Calculated properties

1. BaSb2O6 (P-31m), Hf substituting for Sb, 1 in 6: PBE net spin moment of the cell 1 μB, largest spin moment on one atom 0.125 μB
2. sulvanite-type copper tantalum sulfide, antimony-on-sulfur substitution, 1 in 16: PBEsol (remark: doubtful) net spin moment of the cell 0.489 μB, largest spin moment on one atom 0.050 μB